First-principles data

harmonic transition-state theory on rev-vdW-DF2 gives the reaction Ti(N(CH3)2)2(NH3)(Cp)* → Ti(N(CH3)2)(NH3)(Cp)* + N(CH3)2* on N/Ti-terminated TiN(100) (remark: this method missed its lab check on barriers; the barrier may be too low, as DFT didn't follow the whole path) a 200 °C forward rate constant, log10(k/s⁻¹) of 6.1, a 300 °C forward rate constant, log10(k/s⁻¹) of 7.1, a 400 °C forward rate constant, log10(k/s⁻¹) of 7.9 and a log10 of the reverse rate constant in s⁻¹ at 300 °C, per site at unit coverages of 4.2. harmonic transition-state theory on rev-vdW-DF2 gives the reaction CH2C* → CH2* + C* on Al-terminated D023-ZrAl3(110) (remark: this method missed its lab check on barriers) a 200 °C forward rate constant, log10(k/s⁻¹) of -3.5, a 300 °C forward rate constant, log10(k/s⁻¹) of -0.6, a 400 °C forward rate constant, log10(k/s⁻¹) of 1.5 and a log10 of the reverse rate constant in s⁻¹ at 300 °C, per site at unit coverages of 0.0. harmonic transition-state theory on optB88-vdW//rev-vdW-DF2 gives breakdown of MoO(C₆H₆) already adsorbed on molybdenum (110) into MoO* and C₆H₆* (remark: the same calculation in rev-vdW-DF2 missed its lab check on barriers; an adsorbate's ring lies on the surface, and has nearly left its metal; the saddle has no imaginary mode on a rigid slab) a 200 °C forward rate constant, log10(k/s⁻¹) of 6.6, a 300 °C forward rate constant, log10(k/s⁻¹) of 7.7 and a 400 °C forward rate constant, log10(k/s⁻¹) of 8.4. harmonic transition-state theory on RPBE//rev-vdW-DF2 predicts that the reaction Ru(CH2CHCHCH2)(PhEt)* → Ru(CH2CHCHCH)(PhEt)* + H* on Ru(0001) precovered with 7.5 H per nm² (1.59 nm² cell, PhEt: ethylbenzene) (remark: a bond is so stretched that an adsorbate may be little more than its pieces; the barrier may be far too high, as the path may not begin at the reactant's lowest pose; may be too fast, as any rise to the separated fragments isn't counted) has a 200 °C forward rate constant, log10(k/s⁻¹) of 4.2, a 300 °C forward rate constant, log10(k/s⁻¹) of 5.6 and a 400 °C forward rate constant, log10(k/s⁻¹) of 6.6. harmonic transition-state theory on r2SCAN+rVV10//rev-vdW-DF2 predicts that the reaction Cu(CF3C(O)CC(CF3)O)(vtms)* → Cu(vtms)* + CF3C(O)CC(CF3)O* on Al/Cu-terminated η2-CuAl(001) (axes b < c < a) (vtms: vinyltrimethylsilane, SiC5H12) (remark: the same calculation in rev-vdW-DF2 missed its lab check on barriers) has a 200 °C forward rate constant, log10(k/s⁻¹) of 11.4, a 300 °C forward rate constant, log10(k/s⁻¹) of 11.6, a 400 °C forward rate constant, log10(k/s⁻¹) of 11.8 and a log10 of the reverse rate constant in s⁻¹ at 300 °C, per site at unit coverages of 5.2. harmonic transition-state theory on r2SCAN+rVV10//rev-vdW-DF2 gives the surface reaction CCCC(CF)O* → CCCC(C)O* + F* over θ-CuAl₂(101) (Al/Cu termination) (remark: the same calculation in rev-vdW-DF2 missed its lab check on barriers; the surface itself rearranges; the barrier may be far too high, as the top wasn't joined to the reactant; no saddle, as the path falls straight to the products) a 200 °C forward rate constant, log10(k/s⁻¹) of 8.0, a 300 °C forward rate constant, log10(k/s⁻¹) of 8.9 and a 400 °C forward rate constant, log10(k/s⁻¹) of 9.6. harmonic transition-state theory on RPBE//rev-vdW-DF2 gives CH₃CH₂I(ads) → CH₃CHI(ads) + H(ads) on Me-amd-precovered (2.5 nm⁻²) Ir(111) (1.61 nm² cell, Me-amd: N,N'-dimethylacetamidinate) (remark: the reactant is unbound in this method, so this means little) a 200 °C forward rate constant, log10(k/s⁻¹) of -5.7, a 300 °C forward rate constant, log10(k/s⁻¹) of -2.6 and a 400 °C forward rate constant, log10(k/s⁻¹) of -0.4. harmonic transition-state theory on optB88-vdW//rev-vdW-DF2 gives the reaction Ni(CH2CHCH)* → Ni* + CH2CHCH* on Al-terminated NiAl(100) (remark: the same calculation in rev-vdW-DF2 missed its lab check on barriers) a 200 °C forward rate constant, log10(k/s⁻¹) of 9.4, a 300 °C forward rate constant, log10(k/s⁻¹) of 10.0, a 400 °C forward rate constant, log10(k/s⁻¹) of 10.5 and a log10 of the reverse rate constant in s⁻¹ at 300 °C, per site at unit coverages of 8.6.